First-principles data

| formula | space group | method | result |
|---|---|---|---|
| hexagonal Hf2Co12B7 | No. 174 | r2SCAN | net magnetic moment 0.00 μB/atom |
| orthorhombic Ag5Al7 | No. 25 | r2SCAN | formation energy 0.00 eV/atom |
| BiCu2AlS4 | I-42m | r2SCAN | electron density of states mass 0.94 m_e; effective density of conduction states at 300 K 2.3e+19 per cm³; distance to the next conduction band 0.81 eV; hole mass 1.3 m_e; hole density of states mass 4.9 m_e; effective density of valence states at 300 K 2.7e+20 per cm³ |
| rhombohedral Nb2Cr3Mn | No. 166 | r2SCAN | net magnetic moment 0.45 μB/atom |